DFT results

Q: What does SevenNet-l3i5 (machine-learned potential) give for tetragonal BaCdBiCl (barium cadmium bismuth chloride) [P4/nmm]?
A: The lowest optical-branch frequency at the BZ center (negative for an imaginary mode) is 23.86 cm^-1.